DFT results

Crystal	Symmetry	Method	Computed minimum vertical band gap [eV]
SnHfCa2O6	C2/m	vdW-DF-cx	3.641